Computed values

We ran HSE06 hybrid DFT on Ba2Ca2SSb2 (I4/mmm, no. 139) and found that its formation energy is -1.55 eV/atom. We ran r2SCAN meta-GGA on the (120) surface of LiLu4Ge4 (Pnma) and found that its specific surface energy is 1.25 J/m^2. When In2Te2Se (Cc) is calculated with Boltzmann equation in r²SCAN, the proportion of κ_L due to wave-like phonon tunnelling at room temperature (Boltzmann equation, r2SCAN) is 3.64 %, the r2SCAN anisotropy ratio (max/min) of the lattice thermal conductivity κ_L at room temperature is 1.61, the r2SCAN phonon thermal conductivity κ_ph in the direction of poorest heat conduction at room temperature is 1.38 W m-1 K-1, the mode-averaged phonon linewidth normalized by frequency at room temperature with the r2SCAN meta-GGA is 1.9 % and the average lattice thermal conductivity at room temperature from the Boltzmann transport equation with r2SCAN is 1.77 W m-1 K-1. We ran r²SCAN+rVV10 on BaSnSb2 (Pnma) and found that its cell volume per atom is 35.0 Å³ per atom. We ran r2SCAN meta-GGA on MgRh4Sc3 (R-3m, no. 166) and found that its D_calc is 7.38 g/cm³, its formation energy ΔE_cp relative to the most competing phases is 0 meV/atom, its cohesive energy is 5.42 eV/atom and its N(E_F) is 0.30 per eV per atom. We ran r2SCAN meta-GGA on BrCGd2N3 (Cmmm, no. 65) and found that its formation energy is -1.46 eV/atom. When B2CrO6Y (R-3, no. 148) is calculated with r2SCAN meta-GGA, the B_0 is 177 GPa. We ran r²SCAN, for the best-conducting or the mean polarisation on SmSn12Th3 (P4/mmm, no. 123) and found that its lowest plasmon energy for the electric field along the most conductive direction or averaged over directions is 14.64 eV. We ran HSE06 hybrid DFT on Al2As4CaSn (I-42m, no. 121) and found that its calculated band gap is 1.72 eV. We ran r2SCAN meta-GGA on BaMnBiF (P4/nmm) and found that its maximum local magnetic moment is 4.29 μB, its saturation magnetization is 0.00 T and its ferromagnetic stabilization energy relative to the lowest competing magnetic order is -283 meV per magnetic atom. When olivine-type CaGeMgO4 is calculated with Boltzmann equation in r²SCAN, the proportion of κ_L due to wave-like phonon tunnelling at room temperature (Boltzmann equation, r2SCAN) is 5.50 %, the r2SCAN anisotropy ratio (max/min) of the lattice thermal conductivity κ_L at room temperature is 1.57, the r2SCAN phonon thermal conductivity κ_ph in the direction of poorest heat conduction at room temperature is 5.09 W m-1 K-1, the mode-averaged phonon linewidth normalized by frequency at room temperature with the r2SCAN meta-GGA is 1.6 % and the average lattice thermal conductivity at room temperature from the Boltzmann transport equation with r2SCAN is 6.82 W m-1 K-1. We ran DD-RSH-CAM on CaO2 (I4/mmm, no. 139) and found that its calculated DD-RSH-CAM minimum direct gap minus fundamental gap is 0.00 eV. We ran r²SCAN, of the electrons alone, at long wavelengths on Ag2SnSeS2 (Cmc21) and found that its Δn is 0.286 and its real part of the refractive index is 2.944. We ran r²SCAN+rVV10 on ordered Cd0.8Zn0.2Se (R3m, no. 160) and found that its B_0 is 56 GPa. We ran HSE06 hybrid DFT on Mg4ZnO5 (C2/m) and found that its κ_L along the highest-κ_L direction (BTE, HSE06, 300 K) is 20.15 W m-1 K-1. We ran r2SCAN meta-GGA on HfO4V (Cmmm, no. 65) and found that its formation energy is -3.12 eV/atom. When Ti2CO (I41/amd) is calculated with phonons alone in r²SCAN, at 300 K, the electron mean free path λ at room temperature (r2SCAN, with any SOC correction) is 5.3 nm and the intrinsic (phonon-limited) resistivity ρ_e-ph at room temperature (r²SCAN plus SOC correction, if any) is 19.32 μΩ-cm. When CaAl2Sb2O7 (R-3) is calculated with HSE06 hybrid DFT, the formation energy is -2.38 eV/atom. We ran r2SCAN meta-GGA on the (100) surface of ZnSnGeAsP (P1) and found that its specific surface energy is 0.59 J/m^2. When Ba3P14 (P2_1/c, no. 14) is calculated with r2SCAN meta-GGA, the formation energy is -0.63 eV/atom. We ran r²SCAN+U on MnNiO6Pr2 (P2_1/c, no. 14) and found that its cell volume per atom is 11.6 Å³ per atom. We ran r²SCAN+rVV10 on AsBr2Li5S4(110) (Amm2, no. 38) and found that its specific surface energy is 0.37 J/m^2. We ran r2SCAN meta-GGA on Ag2Si2Sr (I4/mmm, no. 139) and found that its room-temperature resistivity is 10.2 μΩ-cm. When Ga2GeS (I-42d) (temperature: 300) is calculated with Boltzmann equation in r²SCAN, the average lattice thermal conductivity at room temperature from the Boltzmann transport equation with r2SCAN is 9.30 W m-1 K-1, the lowest directional κ_L at room temperature (r2SCAN, phonon BTE) is 9.30 W m-1 K-1, the anisotropy factor κ_lat(max)/κ_lat(min) at room temperature from the BTE with the r2SCAN meta-GGA is 1.00, the mean phonon Γ/ω at room temperature (r2SCAN BTE) is 1.60 % and the proportion of κ_L due to wave-like phonon tunnelling at room temperature (Boltzmann equation, r2SCAN) is 2.17 %. We ran r2SCAN meta-GGA on Nd3PS2 (Immm, no. 71) and found that its shear modulus μ is 51 GPa and its elastic modulus is 129 GPa. We ran r²SCAN, of the electrons alone, at long wavelengths on cubic AsGa and found that its Δn is 0.000 and its real part of the refractive index is 3.412. In experiments on it, the refractive index is 3.3 (298 K). We ran HSE06+D3 on AsKSn (P6_3mc, no. 186) and found that its formation energy is -0.47 eV/atom. We ran r²SCAN+rVV10 on Cd2MgSe3 (Imm2, no. 44) and found that its aa component of the lattice thermal conductivity tensor at room temperature (BTE with r2SCAN force constants) is 5.64 W m-1 K-1, its BTE-calculated b-direction phonon thermal conductivity κ_ph at room temperature in r2SCAN is 4.18 W m-1 K-1, its lattice thermal conductivity along the c axis at room temperature (BTE, r2SCAN) is 4.99 W m-1 K-1, its κ-weighted median phonon MFP (r2SCAN, BTE, 300 K) is 120.2 nm, its average lattice thermal conductivity κ_L at room temperature without isotope scattering (Boltzmann transport equation, r2SCAN) is 5.03 W m-1 K-1 and its relative weight of four-phonon processes in the scattering of heat-conducting phonons at room temperature (r2SCAN Boltzmann transport) is 21.2 %. When AlB2-type B2Mn is calculated with r2SCAN meta-GGA, the shear modulus μ is 166 GPa and the elastic modulus is 388 GPa. We ran r2SCAN meta-GGA on AgZn2InTe4 (I-42m) and found that its maximum directional lattice thermal conductivity at room temperature from the Boltzmann transport equation with r2SCAN is 3.85 W m-1 K-1 and its fraction of bulk lattice thermal conductivity retained at a grain size of 50 nm at room temperature (r2SCAN) is 40.9 %. When BeCdP4Si2 (I-4, no. 82) is calculated with r2SCAN meta-GGA, the maximum directional lattice thermal conductivity at room temperature from the Boltzmann transport equation with r2SCAN is 20.56 W m-1 K-1. We ran DFT-LDA on Cr3Mo(201) (Cmcm, no. 63) (spin-paired calculation) and found that its E_vac − E_F is 4.46 eV.